Relaxed structures from a DFT study of the etch step HF(g) → F (on 1 Zr) + H (on 1 O) (HF splitting its H-F bond, starting over Zr and O) on hydroxylated monoclinic ZrO2(-111), with 2.3 terminal OH, 2.3 bridging OH and 2.3 H2O per nm²

They can include metastable forms, forms that only their symmetry keeps from distorting, and reference structures, such as a clean host or a free molecule. Many lattices were held, and may come from another functional. Learned potentials proposed many of the starting structures, and made any amorphous part.

A slab (1 F, 25 H, 84 O and 36 Zr atoms), relaxed in r2SCAN+rVV10 with the first 54 atoms held:
146
Lattice="11.9703 0 0 -4.9808 11.1149 0 0 0 27.5" pbc="T T F"
H 5.86 0.413 6.001
H 0.212 4.119 6
H 6.529 7.819 6
H 2.756 1.686 6.136
H 9.077 5.382 6.142
H 3.428 9.094 6.138
O 3.111 2.58 6.241
H 2.304 3.185 6.204
O -2.541 6.278 6.242
H 8.622 6.88 6.203
O 3.781 9.988 6.242
H 2.974 10.592 6.203
O 6.649 0.411 6.551
O 0.999 4.117 6.552
O 7.317 7.815 6.551
H 7.423 2.475 6.791
H 1.771 6.178 6.792
H -3.879 9.885 6.791
O 7.936 3.178 7.227
O 2.284 6.882 7.227
O -3.366 10.587 7.227
O 10.723 0.509 7.805
O 5.073 4.215 7.805
O -0.578 7.92 7.805
O 4.259 0.51 7.94
O -1.391 4.214 7.941
O 4.928 7.92 7.941
Zr 9.599 2.321 8.351
Zr 3.822 2.596 8.441
Zr 3.948 6.026 8.35
Zr -1.828 6.301 8.441
Zr -1.702 9.731 8.35
Zr 4.492 10.006 8.441
O 8.315 0.715 8.514
O 2.665 4.42 8.515
O -2.986 8.125 8.513
Zr 6.312 0.16 8.611
O 1.773 2 8.565
Zr 0.662 3.865 8.612
O 8.094 5.705 8.568
Zr 6.982 7.569 8.611
O 2.442 9.41 8.565
Zr 0.514 0.441 8.912
Zr 6.833 4.146 8.912
Zr 1.183 7.851 8.911
O 5.869 2.146 9.228
O 0.219 5.851 9.228
O 6.539 9.556 9.228
O -0.573 2.288 9.497
O 5.747 5.994 9.497
O 0.096 9.698 9.497
O 8.567 3.174 9.825
O 2.917 6.88 9.825
O -2.733 10.584 9.825
O 3.772 2.895 10.497
O -1.881 6.598 10.493
O 4.439 10.301 10.494
O 6.676 0.194 10.879
O 1.026 3.904 10.88
O 7.34 7.606 10.877
O 0.225 0.337 11.049
O 6.542 4.04 11.049
O 0.893 7.742 11.05
Zr 5.521 2.041 11.399
Zr -0.134 5.748 11.402
Zr 6.184 9.453 11.399
O 4.252 0.455 11.657
Zr -0.255 2.348 11.658
O -1.403 4.163 11.658
Zr 6.065 6.05 11.662
O 4.919 7.867 11.676
Zr 0.414 9.751 11.661
O 9.736 1.738 11.838
Zr 8.588 3.557 11.848
O 4.086 5.439 11.834
O -1.565 9.145 11.835
Zr -2.709 10.967 11.843
Zr 2.936 7.253 11.854
Zr 8.47 0.151 12.079
Zr 2.826 3.855 12.087
Zr -2.831 7.558 12.075
O 1.792 1.864 12.453
O 8.101 5.566 12.457
O 2.462 9.26 12.459
O 7.311 1.997 12.611
O 1.658 5.699 12.618
O -3.991 9.405 12.605
O 4.575 2.997 12.989
O -1.086 6.71 12.982
O 5.24 10.425 12.98
O -0.246 2.709 13.688
O 6.046 6.376 13.702
O 0.419 10.099 13.691
O 8.907 3.608 14.007
O 3.269 7.286 14.031
O -2.389 11.005 13.99
O 8.119 0.046 14.235
O -3.187 7.456 14.235
O 2.5 3.766 14.26
Zr 1.499 1.752 14.584
Zr 7.811 5.456 14.603
Zr 2.169 9.161 14.597
O 0.251 0.194 14.929
O 5.666 1.455 14.945
Zr 7.679 2.022 14.878
O 0.008 5.179 14.939
Zr 1.996 5.733 14.896
O 0.909 7.601 14.932
O 6.334 8.899 14.923
Zr -3.622 9.44 14.854
Zr 4.538 3.248 15.045
O 6.568 3.878 14.975
Zr -1.147 7.009 15.033
Zr 5.182 10.733 15.027
Zr -1.273 3.585 15.163
Zr 5.079 7.334 15.168
Zr -0.607 10.972 15.168
O 9.731 1.683 15.548
O -1.586 9.087 15.555
O 3.255 1.653 15.669
O -2.388 5.393 15.688
O 4.083 5.383 15.654
O 3.941 9.115 15.685
O 6.751 6.483 16.239
O 0.406 2.735 16.267
O 1.078 10.14 16.269
H 0.916 3.435 16.717
H 7.257 7.173 16.708
H 1.59 10.855 16.697
O 7.346 1.676 16.92
H 4.189 5.405 16.926
O 1.638 5.484 16.939
O -3.991 9.16 16.91
O -0.462 6.99 17.228
O 5.886 10.714 17.227
H 5.994 2.621 17.337
O 5.104 3.062 17.252
H 0.353 6.38 17.264
H 6.688 10.1 17.267
H 11.229 0.489 17.354
H -0.112 7.881 17.376
H 8.14 1.656 17.465
H -3.215 9.148 17.48
H 2.37 5.504 17.577
H 5.057 3.876 17.792
F 4.227 5.44 18.006

A slab (1 F, 25 H, 84 O and 36 Zr atoms), relaxed in r2SCAN+rVV10 with the first 54 atoms held:
146
Lattice="11.9703 0 0 -4.9808 11.1149 0 0 0 27.5" pbc="T T F"
H 5.86 0.413 6.001
H 0.212 4.119 6
H 6.529 7.819 6
H 2.756 1.686 6.136
H 9.077 5.382 6.142
H 3.428 9.094 6.138
O 3.111 2.58 6.241
H 2.304 3.185 6.204
O -2.541 6.278 6.242
H 8.622 6.88 6.203
O 3.781 9.988 6.242
H 2.974 10.592 6.203
O 6.649 0.411 6.551
O 0.999 4.117 6.552
O 7.317 7.815 6.551
H 7.423 2.475 6.791
H 1.771 6.178 6.792
H -3.879 9.885 6.791
O 7.936 3.178 7.227
O 2.284 6.882 7.227
O -3.366 10.587 7.227
O 10.723 0.509 7.805
O 5.073 4.215 7.805
O -0.578 7.92 7.805
O 4.259 0.51 7.94
O -1.391 4.214 7.941
O 4.928 7.92 7.941
Zr 9.599 2.321 8.351
Zr 3.822 2.596 8.441
Zr 3.948 6.026 8.35
Zr -1.828 6.301 8.441
Zr -1.702 9.731 8.35
Zr 4.492 10.006 8.441
O 8.315 0.715 8.514
O 2.665 4.42 8.515
O -2.986 8.125 8.513
Zr 6.312 0.16 8.611
O 1.773 2 8.565
Zr 0.662 3.865 8.612
O 8.094 5.705 8.568
Zr 6.982 7.569 8.611
O 2.442 9.41 8.565
Zr 0.514 0.441 8.912
Zr 6.833 4.146 8.912
Zr 1.183 7.851 8.911
O 5.869 2.146 9.228
O 0.219 5.851 9.228
O 6.539 9.556 9.228
O -0.573 2.288 9.497
O 5.747 5.994 9.497
O 0.096 9.698 9.497
O 8.567 3.174 9.825
O 2.917 6.88 9.825
O -2.733 10.584 9.825
O 3.773 2.901 10.493
O -1.874 6.614 10.49
O 4.443 10.297 10.486
O 6.68 0.194 10.87
O 1.03 3.909 10.879
O 7.337 7.608 10.889
O 0.225 0.34 11.046
O 6.538 4.047 11.053
O 0.892 7.74 11.051
Zr 5.528 2.038 11.38
Zr -0.137 5.75 11.397
Zr 6.191 9.452 11.397
O 4.251 0.454 11.63
O -1.405 4.16 11.614
Zr -0.258 2.352 11.655
Zr 6.056 6.061 11.719
O 4.917 7.865 11.684
Zr 0.417 9.748 11.654
Zr 8.585 3.572 11.838
Zr -2.706 10.967 11.839
O 9.743 1.744 11.852
O 4.079 5.435 11.854
Zr 2.944 7.251 11.861
O -1.555 9.14 11.858
Zr 8.476 0.155 12.057
Zr 2.816 3.855 12.08
Zr -2.835 7.558 12.075
O 1.792 1.866 12.444
O 8.101 5.579 12.443
O 2.473 9.255 12.447
O 7.31 2.011 12.594
O 1.655 5.704 12.624
O -3.987 9.412 12.601
O 4.569 2.974 12.972
O -1.113 6.64 12.993
O 5.243 10.416 12.965
O -0.213 2.788 13.685
O 0.437 10.142 13.67
O 6.035 6.359 13.765
O 8.928 3.621 13.982
O -2.372 11.024 13.987
O 3.303 7.287 14.098
O 8.123 0.079 14.186
O -3.181 7.477 14.235
O 2.505 3.77 14.257
Zr 1.515 1.762 14.568
Zr 7.803 5.466 14.579
Zr 2.175 9.173 14.572
O 0.248 0.222 14.822
Zr 7.695 2.025 14.844
O 0.868 7.623 14.755
O 5.683 1.425 14.935
Zr 1.982 5.764 14.874
Zr -3.621 9.458 14.859
Zr 4.566 3.177 14.996
O 6.588 3.845 14.955
Zr -1.147 7.027 15.032
O 6.349 8.934 15.007
Zr 5.186 10.774 15.001
O 0.058 5.191 15.107
Zr -1.28 3.599 15.163
Zr -0.601 10.952 15.159
Zr 5.075 7.416 15.35
O 9.723 1.724 15.538
O -1.574 9.092 15.537
O 4.112 5.235 15.649
O 3.931 9.24 15.633
O 3.273 1.651 15.694
O -2.376 5.393 15.676
O 6.843 6.417 16.235
O 0.373 2.64 16.283
O 1.071 10.103 16.262
H 4.111 5.372 16.609
H 1.597 10.815 16.681
O 7.333 1.589 16.889
H 0.896 3.218 16.854
O 1.883 6.058 16.928
H 7.312 6.971 16.873
O -3.905 9.417 16.927
H 11.257 0.676 17.231
H 0.504 6.707 17.217
O -0.41 7.171 17.192
O 5.921 10.889 17.188
H 6.034 2.505 17.265
O 5.267 3.165 17.255
F 4.454 7.16 17.257
H -0.204 8.112 17.292
H 6.732 10.293 17.262
H 5.709 4.008 17.426
H 2.608 6.507 17.391
H 8.112 1.567 17.455
H -3.121 9.408 17.484

A slab (1 F, 25 H, 84 O and 36 Zr atoms), relaxed in r2SCAN+rVV10 with the first 54 atoms held:
146
Lattice="11.9703 0 0 -4.9808 11.1149 0 0 0 27.5" pbc="T T F"
H 5.86 0.413 6.001
H 0.212 4.119 6
H 6.529 7.819 6
H 2.756 1.686 6.136
H 9.077 5.382 6.142
H 3.428 9.094 6.138
O 3.111 2.58 6.241
H 2.304 3.185 6.204
O -2.541 6.278 6.242
H 8.622 6.88 6.203
O 3.781 9.988 6.242
H 2.974 10.592 6.203
O 6.649 0.411 6.551
O 0.999 4.117 6.552
O 7.317 7.815 6.551
H 7.423 2.475 6.791
H 1.771 6.178 6.792
H -3.879 9.885 6.791
O 7.936 3.178 7.227
O 2.284 6.882 7.227
O -3.366 10.587 7.227
O 10.723 0.509 7.805
O 5.073 4.215 7.805
O -0.578 7.92 7.805
O 4.259 0.51 7.94
O -1.391 4.214 7.941
O 4.928 7.92 7.941
Zr 9.599 2.321 8.351
Zr 3.822 2.596 8.441
Zr 3.948 6.026 8.35
Zr -1.828 6.301 8.441
Zr -1.702 9.731 8.35
Zr 4.492 10.006 8.441
O 8.315 0.715 8.514
O 2.665 4.42 8.515
O -2.986 8.125 8.513
Zr 6.312 0.16 8.611
O 1.773 2 8.565
Zr 0.662 3.865 8.612
O 8.094 5.705 8.568
Zr 6.982 7.569 8.611
O 2.442 9.41 8.565
Zr 0.514 0.441 8.912
Zr 6.833 4.146 8.912
Zr 1.183 7.851 8.911
O 5.869 2.146 9.228
O 0.219 5.851 9.228
O 6.539 9.556 9.228
O -0.573 2.288 9.497
O 5.747 5.994 9.497
O 0.096 9.698 9.497
O 8.567 3.174 9.825
O 2.917 6.88 9.825
O -2.733 10.584 9.825
O 3.772 2.896 10.501
O -1.879 6.595 10.495
O 4.438 10.296 10.495
O 6.672 0.201 10.88
O 1.026 3.903 10.881
O 7.341 7.605 10.88
O 0.224 0.334 11.048
O 6.543 4.039 11.048
O 0.889 7.741 11.048
Zr 5.515 2.049 11.411
Zr -0.132 5.745 11.402
Zr 6.183 9.452 11.401
O 4.248 0.459 11.662
Zr -0.252 2.345 11.661
O -1.4 4.16 11.664
Zr 6.064 6.048 11.664
O 4.92 7.866 11.681
Zr 0.413 9.755 11.659
O 9.735 1.734 11.831
Zr 8.591 3.549 11.844
O 4.084 5.445 11.835
Zr 2.931 7.259 11.846
O -1.567 9.144 11.835
Zr -2.711 10.967 11.844
Zr 8.467 0.149 12.08
Zr 2.828 3.854 12.093
Zr -2.828 7.556 12.076
O 8.11 5.557 12.45
O 2.454 9.268 12.449
O 1.788 1.861 12.453
O 7.311 1.999 12.619
O 1.66 5.699 12.617
O -3.991 9.402 12.611
O 4.577 3.018 13.001
O -1.083 6.707 12.987
O 5.243 10.428 12.982
O -0.258 2.685 13.696
O 6.071 6.37 13.705
O 0.409 10.098 13.687
O 8.905 3.606 14.006
O 3.25 7.311 14.005
O -2.4 11.008 13.994
O 8.115 0.04 14.232
O -3.19 7.44 14.234
O 2.468 3.747 14.258
Zr 1.496 1.744 14.592
Zr 7.835 5.44 14.581
Zr 2.154 9.167 14.594
Zr -3.639 9.426 14.848
O 5.654 1.467 14.931
Zr 7.663 2.014 14.883
Zr 2.016 5.724 14.882
O 0.91 7.594 14.942
O 6.318 8.869 14.919
O 0.249 0.174 14.967
O 6.583 3.893 15.029
O 0.011 5.17 14.961
Zr -1.139 7.003 15.037
Zr 5.177 10.711 15.03
Zr 4.517 3.299 15.075
Zr 5.021 7.291 15.143
Zr -1.273 3.572 15.173
Zr -0.613 10.987 15.163
O 9.719 1.674 15.557
O 4.08 5.392 15.568
O -1.599 9.085 15.553
O 3.25 1.665 15.681
O -2.388 5.386 15.694
O 3.926 9.099 15.686
O 0.402 2.725 16.276
O 6.764 6.523 16.307
O 1.065 10.148 16.262
H 7.263 7.317 16.629
H 0.916 3.43 16.713
H 1.58 10.878 16.672
O 7.307 1.558 16.904
O 1.672 5.452 16.937
O -4.02 9.013 16.897
O -0.442 6.998 17.242
O 5.875 10.657 17.244
H 5.902 2.472 17.288
O 5.106 3.073 17.256
H 0.364 6.389 17.286
H 6.653 10.02 17.277
H 11.246 0.418 17.38
H -0.086 7.89 17.37
H 8.081 1.555 17.477
H 2.457 5.457 17.496
H 6.39 5.778 17.469
H -3.237 8.984 17.459
H 5.412 3.91 17.679
F 6.064 5.283 18.277

A slab (1 F, 25 H, 84 O and 36 Zr atoms), relaxed in r2SCAN+rVV10 with the first 54 atoms held:
146
Lattice="11.9703 0 0 -4.9808 11.1149 0 0 0 27.5" pbc="T T F"
H 5.86 0.413 6.001
H 0.212 4.119 6
H 6.529 7.819 6
H 2.756 1.686 6.136
H 9.077 5.382 6.142
H 3.428 9.094 6.138
O 3.111 2.58 6.241
H 2.304 3.185 6.204
O -2.541 6.278 6.242
H 8.622 6.88 6.203
O 3.781 9.988 6.242
H 2.974 10.592 6.203
O 6.649 0.411 6.551
O 0.999 4.117 6.552
O 7.317 7.815 6.551
H 7.423 2.475 6.791
H 1.771 6.178 6.792
H -3.879 9.885 6.791
O 7.936 3.178 7.227
O 2.284 6.882 7.227
O -3.366 10.587 7.227
O 10.723 0.509 7.805
O 5.073 4.215 7.805
O -0.578 7.92 7.805
O 4.259 0.51 7.94
O -1.391 4.214 7.941
O 4.928 7.92 7.941
Zr 9.599 2.321 8.351
Zr 3.822 2.596 8.441
Zr 3.948 6.026 8.35
Zr -1.828 6.301 8.441
Zr -1.702 9.731 8.35
Zr 4.492 10.006 8.441
O 8.315 0.715 8.514
O 2.665 4.42 8.515
O -2.986 8.125 8.513
Zr 6.312 0.16 8.611
O 1.773 2 8.565
Zr 0.662 3.865 8.612
O 8.094 5.705 8.568
Zr 6.982 7.569 8.611
O 2.442 9.41 8.565
Zr 0.514 0.441 8.912
Zr 6.833 4.146 8.912
Zr 1.183 7.851 8.911
O 5.869 2.146 9.228
O 0.219 5.851 9.228
O 6.539 9.556 9.228
O -0.573 2.288 9.497
O 5.747 5.994 9.497
O 0.096 9.698 9.497
O 8.567 3.174 9.825
O 2.917 6.88 9.825
O -2.733 10.584 9.825
O 3.776 2.908 10.49
O -1.872 6.617 10.494
O 4.447 10.319 10.493
O 6.68 0.206 10.875
O 1.025 3.908 10.876
O 7.349 7.609 10.881
O 0.222 0.337 11.05
O 6.542 4.041 11.051
O 0.89 7.747 11.05
Zr 5.524 2.043 11.389
Zr -0.135 5.75 11.401
Zr 6.188 9.455 11.4
O 4.246 0.459 11.625
O -1.405 4.157 11.622
O 4.916 7.868 11.635
Zr -0.258 2.35 11.661
Zr 6.064 6.057 11.668
Zr 0.416 9.759 11.659
Zr 8.592 3.561 11.848
Zr 2.936 7.268 11.845
Zr -2.71 10.97 11.843
O 9.744 1.739 11.866
O 4.09 5.444 11.859
O -1.553 9.142 11.875
Zr 8.471 0.15 12.082
Zr 2.812 3.863 12.075
Zr -2.829 7.554 12.085
O 1.784 1.867 12.439
O 8.108 5.568 12.448
O 2.464 9.279 12.44
O 7.312 2.005 12.619
O 1.661 5.707 12.609
O -3.986 9.408 12.61
O 4.556 2.98 12.975
O -1.111 6.634 13.001
O 5.227 10.392 12.987
O -0.225 2.772 13.7
O 6.094 6.453 13.696
O 0.456 10.188 13.675
O 8.94 3.629 14.007
O 3.291 7.337 13.999
O -2.373 11.044 13.993
O 8.126 0.062 14.249
O 2.462 3.763 14.243
O -3.174 7.465 14.252
Zr 1.517 1.763 14.578
Zr 7.84 5.472 14.587
Zr 2.179 9.173 14.581
O 0.882 7.627 14.729
O 0.243 0.197 14.851
Zr 7.69 2.048 14.869
O 6.574 3.909 14.897
Zr 2.056 5.776 14.869
Zr -3.622 9.452 14.86
O 5.691 1.485 15.004
Zr 4.527 3.311 14.99
Zr -1.113 7.028 15.047
O 6.347 8.887 15.001
Zr 5.19 10.724 15.033
O 0.079 5.19 15.141
Zr -1.247 3.597 15.195
Zr 5.052 7.298 15.186
Zr -0.593 11.011 15.151
O 4.116 5.345 15.486
O -1.57 9.116 15.524
O 9.717 1.702 15.563
O 3.274 1.701 15.695
O -2.374 5.399 15.701
O 3.94 9.122 15.689
O 0.392 2.619 16.296
O 6.72 6.406 16.294
O 1.047 10.09 16.277
H 7.239 7.091 16.75
H 1.577 10.734 16.773
H 0.975 3.098 16.904
O 2.001 6.357 16.863
O -3.932 9.278 16.933
O 7.309 1.951 16.964
H 0.591 6.84 17.202
O -0.353 7.248 17.185
H -0.19 8.202 17.248
O 5.937 10.814 17.214
H 11.274 0.601 17.26
H 6.09 2.757 17.277
O 5.249 3.388 17.256
H 5.613 4.289 17.26
H 6.747 10.21 17.267
H 2.481 5.79 17.48
H -3.14 9.28 17.48
H 8.072 1.984 17.551
H 3.73 3.476 17.836
F 2.814 3.723 17.984

A slab (1 F, 25 H, 84 O and 36 Zr atoms), relaxed in r2SCAN+rVV10 with the first 54 atoms held:
146
Lattice="11.9703 0 0 -4.9808 11.1149 0 0 0 27.5" pbc="T T F"
H 5.86 0.413 6.001
H 0.212 4.119 6
H 6.529 7.819 6
H 2.756 1.686 6.136
H 9.077 5.382 6.142
H 3.428 9.094 6.138
O 3.111 2.58 6.241
H 2.304 3.185 6.204
O -2.541 6.278 6.242
H 8.622 6.88 6.203
O 3.781 9.988 6.242
H 2.974 10.592 6.203
O 6.649 0.411 6.551
O 0.999 4.117 6.552
O 7.317 7.815 6.551
H 7.423 2.475 6.791
H 1.771 6.178 6.792
H -3.879 9.885 6.791
O 7.936 3.178 7.227
O 2.284 6.882 7.227
O -3.366 10.587 7.227
O 10.723 0.509 7.805
O 5.073 4.215 7.805
O -0.578 7.92 7.805
O 4.259 0.51 7.94
O -1.391 4.214 7.941
O 4.928 7.92 7.941
Zr 9.599 2.321 8.351
Zr 3.822 2.596 8.441
Zr 3.948 6.026 8.35
Zr -1.828 6.301 8.441
Zr -1.702 9.731 8.35
Zr 4.492 10.006 8.441
O 8.315 0.715 8.514
O 2.665 4.42 8.515
O -2.986 8.125 8.513
Zr 6.312 0.16 8.611
O 1.773 2 8.565
Zr 0.662 3.865 8.612
O 8.094 5.705 8.568
Zr 6.982 7.569 8.611
O 2.442 9.41 8.565
Zr 0.514 0.441 8.912
Zr 6.833 4.146 8.912
Zr 1.183 7.851 8.911
O 5.869 2.146 9.228
O 0.219 5.851 9.228
O 6.539 9.556 9.228
O -0.573 2.288 9.497
O 5.747 5.994 9.497
O 0.096 9.698 9.497
O 8.567 3.174 9.825
O 2.917 6.88 9.825
O -2.733 10.584 9.825
O 3.772 2.892 10.493
O -1.88 6.6 10.495
O 4.442 10.307 10.496
O 6.676 0.201 10.878
O 1.021 3.9 10.878
O 7.345 7.61 10.881
O 0.221 0.333 11.047
O 0.891 7.744 11.048
O 6.542 4.039 11.05
Zr 5.522 2.04 11.394
Zr -0.136 5.749 11.401
Zr 6.185 9.453 11.402
O 4.251 0.456 11.658
Zr -0.258 2.342 11.663
O -1.401 4.16 11.664
Zr 6.065 6.052 11.666
O 4.918 7.867 11.654
Zr 0.414 9.753 11.658
O 9.733 1.736 11.841
Zr 8.588 3.559 11.848
O 4.087 5.438 11.844
Zr 2.938 7.259 11.848
O -1.564 9.146 11.844
Zr -2.712 10.966 11.845
Zr 8.47 0.148 12.084
Zr 2.815 3.853 12.073
Zr -2.831 7.559 12.084
O 1.784 1.857 12.448
O 2.459 9.271 12.446
O 8.108 5.564 12.454
O 7.309 1.998 12.62
O 1.661 5.7 12.605
O -3.989 9.41 12.616
O 4.566 2.994 12.98
O -1.084 6.703 12.987
O 5.236 10.416 12.989
O -0.256 2.685 13.699
O 6.076 6.415 13.694
O 0.426 10.106 13.69
O 8.906 3.609 14.01
O 3.265 7.321 14.005
O -2.387 11.029 14.007
O 8.117 0.044 14.25
O 2.455 3.734 14.231
O -3.179 7.456 14.242
Zr 1.505 1.755 14.595
Zr 7.819 5.466 14.603
Zr 2.175 9.154 14.587
O 0.247 0.191 14.948
Zr 7.675 2.03 14.87
Zr 2.03 5.725 14.866
O 0.915 7.594 14.912
Zr -3.632 9.437 14.871
O 5.675 1.458 14.961
Zr 4.527 3.31 15.005
O 6.559 3.893 14.961
O 0.017 5.168 14.962
Zr -1.129 7.004 15.037
O 6.331 8.886 14.956
Zr 5.184 10.71 15.04
Zr -1.271 3.581 15.17
Zr 5.054 7.282 15.185
Zr -0.602 10.984 15.155
O 4.086 5.357 15.475
O 9.703 1.68 15.574
O -1.58 9.092 15.555
O 3.266 1.69 15.723
O -2.384 5.392 15.695
O 3.933 9.096 15.699
O 0.406 2.734 16.283
O 6.749 6.461 16.254
O 1.062 10.115 16.282
H 0.917 3.451 16.705
H 7.25 7.166 16.706
H 1.591 10.791 16.737
O 1.729 5.503 16.918
O -3.98 9.156 16.93
O 7.289 1.894 16.963
O -0.398 7.005 17.23
O 5.883 10.705 17.248
H 6.088 2.688 17.262
O 5.15 3.176 17.28
H 0.421 6.407 17.261
H -0.049 7.902 17.344
H 6.688 10.097 17.287
H 11.219 0.483 17.364
H 8.053 1.961 17.545
H 2.518 5.527 17.482
H -3.192 9.135 17.483
H 4.537 2.553 17.692
H 4.732 4.701 17.925
F 4.281 5.41 18.37

A slab (1 F, 25 H, 84 O and 36 Zr atoms), relaxed in r2SCAN+rVV10 with the first 54 atoms held:
146
Lattice="11.9703 0 0 -4.9808 11.1149 0 0 0 27.5" pbc="T T F"
H 5.86 0.413 6.001
H 0.212 4.119 6
H 6.529 7.819 6
H 2.756 1.686 6.136
H 9.077 5.382 6.142
H 3.428 9.094 6.138
O 3.111 2.58 6.241
H 2.304 3.185 6.204
O -2.541 6.278 6.242
H 8.622 6.88 6.203
O 3.781 9.988 6.242
H 2.974 10.592 6.203
O 6.649 0.411 6.551
O 0.999 4.117 6.552
O 7.317 7.815 6.551
H 7.423 2.475 6.791
H 1.771 6.178 6.792
H -3.879 9.885 6.791
O 7.936 3.178 7.227
O 2.284 6.882 7.227
O -3.366 10.587 7.227
O 10.723 0.509 7.805
O 5.073 4.215 7.805
O -0.578 7.92 7.805
O 4.259 0.51 7.94
O -1.391 4.214 7.941
O 4.928 7.92 7.941
Zr 9.599 2.321 8.351
Zr 3.822 2.596 8.441
Zr 3.948 6.026 8.35
Zr -1.828 6.301 8.441
Zr -1.702 9.731 8.35
Zr 4.492 10.006 8.441
O 8.315 0.715 8.514
O 2.665 4.42 8.515
O -2.986 8.125 8.513
Zr 6.312 0.16 8.611
O 1.773 2 8.565
Zr 0.662 3.865 8.612
O 8.094 5.705 8.568
Zr 6.982 7.569 8.611
O 2.442 9.41 8.565
Zr 0.514 0.441 8.912
Zr 6.833 4.146 8.912
Zr 1.183 7.851 8.911
O 5.869 2.146 9.228
O 0.219 5.851 9.228
O 6.539 9.556 9.228
O -0.573 2.288 9.497
O 5.747 5.994 9.497
O 0.096 9.698 9.497
O 8.567 3.174 9.825
O 2.917 6.88 9.825
O -2.733 10.584 9.825
O 3.774 2.906 10.49
O -1.872 6.619 10.492
O 4.447 10.31 10.485
O 6.68 0.192 10.871
O 1.029 3.912 10.876
O 7.339 7.613 10.89
O 0.223 0.34 11.047
O 6.538 4.049 11.052
O 0.891 7.74 11.052
Zr 5.528 2.037 11.376
Zr -0.136 5.75 11.395
Zr 6.189 9.454 11.397
O 4.25 0.453 11.624
O -1.41 4.16 11.601
Zr -0.259 2.352 11.655
Zr 6.058 6.067 11.717
O 4.913 7.862 11.658
Zr 0.414 9.748 11.659
Zr 8.583 3.575 11.836
Zr -2.709 10.973 11.836
O 9.747 1.74 11.876
O 4.085 5.437 11.872
Zr 2.944 7.253 11.862
O -1.556 9.141 11.865
Zr 8.474 0.15 12.062
Zr 2.811 3.857 12.077
Zr -2.835 7.559 12.081
O 1.794 1.871 12.439
O 8.097 5.58 12.442
O 2.471 9.256 12.448
O 7.308 2.012 12.594
O 1.657 5.706 12.624
O -3.986 9.417 12.605
O 4.566 2.967 12.963
O -1.113 6.63 12.996
O 5.216 10.367 12.973
O -0.199 2.833 13.672
O 0.438 10.142 13.676
O 6.067 6.426 13.764
O 8.912 3.636 13.979
O -2.359 11.039 13.983
O 3.315 7.297 14.101
O 8.122 0.083 14.197
O -3.181 7.483 14.237
O 2.507 3.772 14.253
Zr 1.51 1.766 14.568
Zr 7.807 5.473 14.586
Zr 2.183 9.174 14.573
O 0.21 0.25 14.677
Zr 7.687 2.035 14.841
O 0.882 7.62 14.755
Zr -3.606 9.488 14.844
O 5.683 1.414 14.926
Zr 1.997 5.766 14.88
Zr 4.569 3.181 14.977
O 6.577 3.849 14.976
Zr -1.137 7.024 15.031
Zr 5.189 10.791 15.006
Zr -1.28 3.612 15.149
O 0.072 5.193 15.13
O 6.386 8.968 15.115
Zr -0.609 10.95 15.165
Zr 5.09 7.435 15.362
O 9.712 1.743 15.525
O -1.557 9.06 15.505
O 4.126 5.239 15.624
O 3.935 9.243 15.647
O 3.273 1.667 15.704
O -2.373 5.39 15.677
O 6.864 6.452 16.215
O 0.35 2.63 16.28
O 1.063 10.096 16.277
H 4.233 5.305 16.586
H 1.597 10.795 16.701
H 0.867 3.219 16.845
O -3.635 10.134 16.828
O 7.326 1.695 16.909
O 1.905 6.044 16.938
H 6.834 6.179 17.136
O 5.967 11.042 17.149
H 11.151 0.876 17.164
H 0.526 6.716 17.223
O -0.38 7.192 17.192
H 6.886 10.61 17.191
H 6.055 2.572 17.259
O 5.174 3.09 17.258
F 4.525 7.126 17.275
H -0.156 8.132 17.262
H 2.651 6.456 17.4
H -3.053 9.684 17.446
H 8.106 1.71 17.472
H 4.546 2.537 17.736
